Calculated properties

hydroxylated m-HfO2(-111) with 2.3 terminal and 2.3 bridging OH groups per nm², band of the antisymmetric C-H stretch of CH2 bonded to C and Ga (mixed with the antisymmetric C-H stretch of CH3 bonded to C; one mode per cell) at the reacting site after the step O-H* + GaEt3 → O-GaEt2* + C2H6, supercell cross-section 1.3 nm² | GGA-PBEsol (remark: not checked against measurements; the product may have lower forms) | IR intensity per cell with the field normal to the surface: 0.4 km/mol
initially bare 4H-SiC(11-20), after adsorbing 22.4 F per nm², reaction HF(g) → F(surface) + 1/2 H2(g), 1.07 nm² cell | HSE06//r2SCAN+rVV10 (remark: r2SCAN+rVV10 missed its lab check on metals; a rebuilt layer, which a real surface needn't reach) | average reaction energy from zero to this coverage: -1.14 eV
intermediate in the aqueous oxidation of the Si-Si bond of SiH2F-SiH3 (a cluster model of silicon) by H2O2 with F⁻, 3 further explicit waters, etchant at 1 mol/L, its parts already together, multistep oxidation; at this point: adduct | ωB97M-V/SMD//B3LYP-D4 | bond order (Wiberg) of the Si–Si linkage to the departing fragment: 0.95 | q_IAO(central Si): 0.91 e | IAO partial charge of the leaving silicon atom: 0.32 e | bond order (Wiberg) of the new Si–O linkage: 0.37
reaction Ru(C6H6)(tmm)* → Ru(cyclo[CCHCHCHCHCH])(tmm)* + H* on Ru(0001) precovered with 10.1 H per nm², 1.59 nm² cell, tmm: trimethylenemethane | harmonic transition-state theory on optB88-vdW//rev-vdW-DF2 (remark: the same calculation in rev-vdW-DF2 missed its lab check on clean surfaces' barriers; the barrier may be too high, as the path starts above the reactants' lowest state; the search may have missed a lower arrangement of the layer; any barrier to entering the layer is left out; may be too fast, as any rise to the separated fragments isn't counted) | log10 of the unblocked reaction probability per gas-surface encounter at 300 °C (no blocking by the layer): 0.0
abstraction reaction Sn(CH3)4 + OH → Sn(CH2)(CH3)3 + H2O in the gas phase | r2SCAN-D4//ωB97X-D3(BJ) | H(products) − H(reactants) at 298 K: -68.3 kJ/mol
free-standing Hf0.5Zr0.5O2 slab (parent phase: polar orthorhombic Pca21, orientation: (001), cation layers: 6), polar axis c, Hf and Zr in alternate planes, 1×2 cell, with 2 × (OH⁻ added on the positive face and H⁺ added on the negative face), doped with 1 Y for Hf and 1 interstitial H per 53 Å² cell, dopants in the outermost cation layer at the polarization's positive face | LDA on r2SCAN+rVV10 geometries (remark: not checked against measurements; includes a lasting rearrangement of the host) | solution energy, taking up bixbyite Y2O3 and H2O and giving off monoclinic HfO2: -1.390 eV per Y
Pt2Al3 in P-3m1, free-standing 0.44 nm thick (10-10) film, 4 atomic layers, both faces Al-terminated | RPBE on rescaled r2SCAN geometries (remark: not checked against measurements) | excess energy with respect to bulk at 0 K with metallic aluminum as the reference for surplus atoms: 0.527 eV/atom | nominal-area surface energy γ (0 K, excess atoms at the chemical potential of bulk Al metal): 1.13 J m-2
vapor-phase ligand metathesis of ReCl5 with AlH(CH3)2 giving ReHCl4 and Al(CH3)2Cl | ωB97X-D3(BJ) | reaction entropy ΔS_r (298 K, 1 bar): 18.6 J/(mol K) | ΔZPE of reaction: 4.9 kJ/mol
a-InGaZnO4, O atom (bonded to 2 Ga and 2 Zn; 3.35 Å from the defect) at an O vacancy with one H 2.7 Å away (charge -1; as H on metal; the missing O was bonded to 1 In and 3 Zn; the metals nearest to the vacant site are In at 1.4 Å, Zn at 2.2 Å, Zn at 2.4 Å, Zn at 3.0 Å and In at 3.2 Å) | HSE06 on r2SCAN geometries (remark: such values missed their lab check; a learned potential made the glass; metals trap two of the electrons, and in HSE06 such forms are almost never as stable as charge +1; includes a lasting rearrangement of the glass; the sign means little, as η is near 1) | ¹⁷O NMR quadrupolar coupling parameter C_Q: -4.48 MHz
bond cleavage in (CH3)2NNH2* yielding CH3N(CH2)NH2* and H* on the (110) facet of Mo after preadsorption of 2.3 C5H4Et per nm², cell cross-section 1.75 nm^2 | harmonic transition-state theory on r2SCAN+rVV10//rev-vdW-DF2 (remark: the same calculation in rev-vdW-DF2 missed its lab check on clean surfaces' barriers; may be too fast, as any rise to the separated fragments isn't counted) | log10 k_f(200 °C) in s⁻¹: 6.5 | log10 k_f(300 °C) in s⁻¹: 7.4 | log10 k_f(400 °C) in s⁻¹: 8.1
hexagonal gallium(III) nitride, Os(Ga), charge +3, spin 1, about C3v symmetry, nucleus: Os with 4 N at 1.86 to 1.88 Å, part of the defect and with the most spin | r2SCAN on HSE06 geometries (remark: transition-metal guests' couplings missed their lab check; the orbital term is left out, and may be large; the isotropic part lacks core polarization; in a test radical the isotropic part was over 25% off the all-electron value) | axial part b of the ¹⁸⁹Os hyperfine interaction (A∥ = a_iso + 2b): 4.77 MHz
Si(100)-(2×1)-H phase with all dimers doubly occupied as H–Si–Si–H, band of the antisymmetric stretch of H bonded to two B (the lower in wavenumber of 2 such; one mode per cell) at the reacting site after the step Si-H* + B2H6 → Si-B2H5* + H2, supercell cross-section 1.2 nm² | rev-vdW-DF2 (remark: not checked against measurements; the product may have lower forms) | IR intensity per cell with the field normal to the surface: 39 km/mol
α-cristobalite SiO2(101) surface with 4.9 single silanol groups per nm², S atom (in Cl3HSW; bonded to H and W) of the adsorbed product of the step O-WCl4* + H2S → O-WCl3(SH)* + HCl (earlier: WCl5 binds at O-H and loses Cl as HCl), 0.61 nm⁻² coverage | r2SCAN ΔSCF on r2SCAN+rVV10 geometries (remark: its lab check passed, but had no case like this; the product may have lower forms) | S 2p3/2 binding energy (referenced to the vacuum level of the adsorbate-free surface, calibrated to one measured line): 169.13 eV
bare β-Ga2O3(010), Cl atom (bonded to Hf, and to Ga of the surface) of intact adsorbed HfCl4, coverage 0.73 per nm² | r2SCAN ΔSCF on r2SCAN+rVV10 geometries (remark: not checked against measurements; the surface is metastable, as it has a lower form; at best metastable, as a reacted form is lower; a bond of the surface opens) | Cl 2p3/2 binding energy minus that of Cl bonded to Hf in gaseous HfCl4: -0.84 eV | initial-state contribution to the Cl 2p3/2 core-level shift relative to Cl bonded to Hf in gas-phase HfCl4: 0.40 eV | final-state relaxation contribution to the Cl 2p3/2 chemical shift from chlorine bonded to hafnium in the free HfCl4 molecule: -1.24 eV
lone Mn ad-atom on Cu(100), unreacted adsorbed state | r2SCAN+rVV10 (remark: this method missed its lab check) | −E_ads, relative to the free atom (positive for stable adsorption): 2.82 eV
reaction Hf(cyclo[CCHCHCHCH])Cp(NH)* → HfCp(NH)* + cyclo[CCHCHCHCH]* on Hf/N-terminated HfN(100) | harmonic transition-state theory on RPBE//rev-vdW-DF2 | log10 k_f(200 °C) in s⁻¹: 1.9 | log10 k_f(300 °C) in s⁻¹: 3.7 | log10 k_f(400 °C) in s⁻¹: 5.0 | 300 °C reverse rate constant per site at unit coverages, log10(k/s⁻¹): 11.0
a single Sn adatom at a close-packed step of fcc Co(100) | r2SCAN+rVV10 (remark: this method missed its lab check on barriers) | diffusion barrier for hops on the terrace above the step: 0.435 eV | diffusion barrier for hopping along the lower step edge: 0.236 eV | step-edge crossing barrier for a downward hop, referenced to the adatom at the upper edge: 0.623 eV | E_ES (hopping), descent saddle relative to terrace saddle: 0.257 eV | exchange barrier for interlayer transport down the step, measured from the upper-edge site: 0.772 eV | Ehrlich–Schwoebel barrier for exchange (step-descent saddle energy minus terrace saddle energy): 0.405 eV
amorphous In-Ga-Zn oxide (In:Ga:Zn = 5:1:3), O atom (bonded to 1 In and 2 Ga; 3.64 Å from the defect) at an O vacancy with one H 2.5 Å away (charge -1; as H on metal; the missing O was bonded to 2 In, 1 Ga and 1 Zn; the metals nearest to the vacant site are In at 1.8 Å, In at 1.9 Å, In at 2.7 Å, In at 3.3 Å and Ga at 3.6 Å) | HSE06 on r2SCAN geometries (remark: such values missed their lab check; a learned potential made the glass; it may ionize in a larger cell; metals trap two of the electrons, and in HSE06 such forms are almost never as stable as charge +1) | ¹⁷O NMR quadrupolar coupling parameter C_Q: 3.85 MHz
indium(III) phosphide in F-43m, No. 216, O_P at the In core of the 90° Shockley partial dislocation, Burgers vector 1/6⟨112⟩, line along ⟨110⟩, glide plane (111), core structure: glide set, with the double-period reconstruction, one defect per 16.7 Å of line | HSE06 on r2SCAN geometries (remark: not checked against measurements) | thermodynamically stable defect charge state at the core, E_F at 64% of the band gap above the VBM: 1 e | most stable charge state in the bulk with the Fermi level 64% of the way up the gap: 1 e | (+1/0) transition level above the bulk valence band maximum for the defect in bulk material: 1.14 eV
excess Sn atom dissolved in OSG (SiCOH) with 1 methyl : 3 Si, E_F − E_VBM = E_g/2 | r2SCAN+rVV10 on r2SCAN geometries (remark: not checked against measurements; the glass is a bond-switching model; a higher charge may be more stable; no lower charge was tried) | preferred charge state: 0.00 e
gas-phase protolysis Ti(N(CH3)2)4 + (CH3)3CNH2 → Ti((CH3)3CNH)(N(CH3)2)3 + HN(CH3)2 | ωB97X-D3(BJ) | length of the reacting Ti–N bond in the first reactant: 1.90 angstrom | first-reactant Mayer bond order for the Ti–N bond that undergoes reaction: 0.96 | Hirshfeld atomic charge on titanium in reactant 1: 0.51 e | length of the reacting H–N bond in the second reactant: 1.02 angstrom | BO_Mayer(H–N) of the reacting bond in reactant 2: 0.99
amorphous silicon nitride with excess silicon and 13 at.% incorporated H (SiN:H, simulated as Si52N56H16), reaction Si-H + HCl → Si-Cl + H2 of one molecule with one Si-H bond, at one 1.5 Å bond picked for a low transition state and for a low product, with the attacked Si bonded to 1 H, 2 N and 1 Si, and the leaving H to 1 Si | r2SCAN on r2SCAN+rVV10 geometries (remark: not checked against measurements; the glass is a bond-switching model) | ΔE(free molecule + empty glass → pre-reaction complex): -0.08 eV
Si2N2O on (001) silicon, Si atom (bonded to 3 N at 1.67 to 1.74 Å and 1 O at 1.87 Å; 1.9 Å from the defect's centre; 2.1 Å into the amorphous Si2N2O from the interface) at an N vacancy (charge +1; 2.7 Å into the amorphous Si2N2O from the interface) in a stack | r2SCAN ΔSCF on HSE06 geometries (remark: atoms' shifts narrowly missed their lab check; one small model of the interface; atoms move off their sites; the frozen core made Si's shifts 12% too large in test molecules) | Si 2p chemical shift relative to the same atom in the absence of the defect: 1.25 eV
InAl3As4 in P-43m, No. 215, Se(As), ordered alloy, elemental reference states for all atomic chemical potentials | r2SCAN with HSE06 band edges (remark: not checked against measurements) | defect formation energy with E_F halfway between the VBM and CBM: -0.27 eV | ground-state defect charge for E_F − E_V = E_g/2: 1 e